First-principles data

compound	space group	case	method	remark	result
PuPt3	P4/mmm	-	HISS	not the ground state	electronic DOS in a window of about ±0.4 eV centered on the Fermi energy 0.545 states/eV per atom; largest single-site spin moment (m$_{max}$) 4.172 μB
Be8Ta3Ti	Fmmm	-	DFT (r2SCAN)	-	electronic DOS in a window of about ±0.4 eV centered on the Fermi energy 0.343 states/eV per atom; modulus of rigidity (Hill average) 148.3 GPa; Young's modulus E in the Hill approximation 342.5 GPa; ν$_{H}$ 0.155; polycrystalline P-wave velocity 6.710 km/s; isotropic aggregate V$_{S}$ 4.287 km/s
cubic Al$_{12}$Cr	Im$\bar{3}$, No. 204	-	hybrid DFT (HSE06)	-	electronic DOS in a window of about ±0.4 eV centered on the Fermi energy 0.301 states/eV per atom
monoclinic Ta$_{5}$ZrB$_{6}$	C2/m, No. 12	+2% biaxial strain in the (001) plane, other dimensions held	DFT-PBEsol	-	electronic DOS in a window of about ±0.4 eV centered on the Fermi energy 0.218 states/eV per atom; E$_{strain}$ 17.25 meV atom⁻¹; average of the two in-plane principal stresses (tension taken as positive) 11.05 GPa
Ruddlesden–Popper Sr3V2O7	I4/mmm	+3.6% uniaxial strain along [100]	DFT (r2SCAN)	-	electronic DOS in a window of about ±0.4 eV centered on the Fermi energy 0.290 states/eV per atom; spin polarization near E$_{F}$ 96.08 %; largest single-site spin moment (m$_{max}$) 1.016 μB; E$_{strain}$ 9.684 meV atom⁻¹; uniaxial stress (tension positive) 6.449 GPa
tetragonal GaAlPt$_{10}$As$_{2}$	I4/mmm, No. 139	on the lattice of Ni10AlGaAs2	optB86b-vdW	-	electronic DOS in a window of about ±0.4 eV centered on the Fermi energy 0.126 states/eV per atom
CoPtNi3Al5	I4mm	+3% biaxial strain in the (001) plane, other dimensions held	DFT (r2SCAN)	-	electronic DOS in a window of about ±0.4 eV centered on the Fermi energy 0.510 states/eV per atom; E$_{strain}$ 24.02 meV atom⁻¹; average of the two in-plane principal stresses (tension taken as positive) 9.847 GPa
trigonal VW$_{3}$S$_{7}$Te	P3m1, No. 156	no spin	rev-vdW-DF2	-	electronic DOS in a window of about ±0.4 eV centered on the Fermi energy 0.260 states/eV per atom; energy relative to the ferromagnetically initialized configuration 44.67 meV per V atom
orthorhombic Pt$_{5}$RhMg$_{6}$	Cmmm, No. 65	-4.5% uniaxial strain along [010]	r²SCAN+rVV10	-	electronic DOS in a window of about ±0.4 eV centered on the Fermi energy 0.257 states/eV per atom
triclinic C$_{4}$N$_{5}$S$_{3}$	P$\bar{1}$, No. 2	at 3 GPa	HSE06+D3(BJ)	-	electronic DOS in a window of about ±0.4 eV centered on the Fermi energy 0.121 states/eV per atom
orthorhombic HfCaN$_{2}$	Imma, No. 74	C2/m order	HLE17	-	electronic DOS in a window of about ±0.4 eV centered on the Fermi energy 0.081 states/eV per atom
tetragonal Pd$_{6}$AlHf	P4/mmm, No. 123	-	HSE03	-	electronic DOS in a window of about ±0.4 eV centered on the Fermi energy 0.355 states/eV per atom
NiAuCu2In8	I4/mmm	-	DFT-PBEsol	doubtful	electronic DOS in a window of about ±0.4 eV centered on the Fermi energy 0.383 states/eV per atom
ReNb₂WSe₈	P-6m2	-	GFN1-xTB (tight binding)	-	electronic DOS in a window of about ±0.4 eV centered on the Fermi energy 0.722 states/eV per atom
trigonal VTiS$_{2}$	P$\bar{3}$1m, No. 162	-	DFT (LDA)	-	electronic DOS in a window of about ±0.4 eV centered on the Fermi energy 0.765 states/eV per atom
triclinic Ta$_{6}$VZr$_{3}$Si$_{8}$	P1, No. 1	-	hybrid DFT (HSE06)	-	electronic DOS in a window of about ±0.4 eV centered on the Fermi energy 0.262 states/eV per atom; spin polarization near E$_{F}$ 14.82 %
tetragonal Co$_{4}$NbTi	P4$_{1}$22, No. 91	-	optPBE-vdW	-	electronic DOS in a window of about ±0.4 eV centered on the Fermi energy 1.573 states/eV per atom; spin polarization near E$_{F}$ -11.07 %; largest single-site spin moment (m$_{max}$) 0.450 μB
cubic Mo$_{15}$Ta	Pm$\bar{3}$m, No. 221	+1.5% biaxial strain in the (001) plane	hybrid DFT (HSE06)	-	electronic DOS in a window of about ±0.4 eV centered on the Fermi energy 0.450 states/eV per atom; average of the two in-plane principal stresses (tension taken as positive) 8.197 GPa
RhPb2	Fddd	-	DFT-PBEsol	-	electronic DOS in a window of about ±0.4 eV centered on the Fermi energy 0.581 states/eV per atom
trigonal ZrTaCSn	P$\bar{3}$m1, No. 164	-	BLYP	-	electronic DOS in a window of about ±0.4 eV centered on the Fermi energy 0.406 states/eV per atom
monoclinic NbMo$_{2}$VS$_{8}$	P2/m, No. 10	-	DFT (r2SCAN)	-	electronic DOS in a window of about ±0.4 eV centered on the Fermi energy 0.650 states/eV per atom
orthorhombic PtZrGe	Pnma, No. 62	-1% biaxial strain in the (001) plane	DFT-PBEsol	-	electronic DOS in a window of about ±0.4 eV centered on the Fermi energy 0.279 states/eV per atom; E$_{strain}$ 3.632 meV atom⁻¹; average of the two in-plane principal stresses (tension taken as positive) -3.317 GPa
MoPd2	I4/mmm	-	DFT (r2SCAN)	-	electronic DOS in a window of about ±0.4 eV centered on the Fermi energy 0.728 states/eV per atom
monoclinic CrInO$_{2}$	C2/m, No. 12	-	SCAN+rVV10	-	electronic DOS in a window of about ±0.4 eV centered on the Fermi energy 0.051 states/eV per atom; largest single-site spin moment (m$_{max}$) 2.781 μB
trigonal VMoSeTe$_{3}$	P3m1, No. 156	-	optB86b-vdW	-	electronic DOS in a window of about ±0.4 eV centered on the Fermi energy 0.467 states/eV per atom; spin polarization near E$_{F}$ -13.90 %; largest single-site spin moment (m$_{max}$) 0.922 μB
cubic Zn$_{12}$Mn	Im$\bar{3}$, No. 204	-	DFT (r2SCAN)	-	electronic DOS in a window of about ±0.4 eV centered on the Fermi energy 0.355 states/eV per atom; spin polarization near E$_{F}$ -9.87 %; largest single-site spin moment (m$_{max}$) 3.611 μB
orthorhombic Zn$_{6}$Mn	Cmmm, No. 65	-	WC	-	electronic DOS in a window of about ±0.4 eV centered on the Fermi energy 0.485 states/eV per atom; spin polarization near E$_{F}$ -31.99 %; largest single-site spin moment (m$_{max}$) 2.659 μB
C28H15N5	P-1	at 1 GPa	SOGGA11	-	electronic DOS in a window of about ±0.4 eV centered on the Fermi energy 0.106 states/eV per atom
triclinic Sc$_{4}$CSeS$_{2}$	P$\bar{1}$, No. 2	+1.2% biaxial strain in the (001) plane	DFT (r2SCAN)	-	electronic DOS in a window of about ±0.4 eV centered on the Fermi energy 0.331 states/eV per atom; E$_{strain}$ 3.358 meV atom⁻¹; average of the two in-plane principal stresses (tension taken as positive) 2.553 GPa
tetragonal Co$_{3}$CePu$_{4}$	I4/mcm, No. 140	-	DFT (r2SCAN)	doubtful	electronic DOS in a window of about ±0.4 eV centered on the Fermi energy 1.676 states/eV per atom; spin polarization near E$_{F}$ 54.38 %; largest single-site spin moment (m$_{max}$) 4.933 μB
orthorhombic RuTiSi	Pnma, No. 62	-4.5% biaxial strain in the (001) plane	DFT-PBEsol	-	electronic DOS in a window of about ±0.4 eV centered on the Fermi energy 0.539 states/eV per atom; E$_{strain}$ 47.57 meV atom⁻¹; average of the two in-plane principal stresses (tension taken as positive) -13.37 GPa
monoclinic PdNiPt$_{10}$	P2/m, No. 10	-	PBEsol+SOC	-	electronic DOS in a window of about ±0.4 eV centered on the Fermi energy 1.224 states/eV per atom; largest single-site spin moment (m$_{max}$) 0.427 μB; maximum on-site orbital magnetic moment (absolute value) 0.011 μB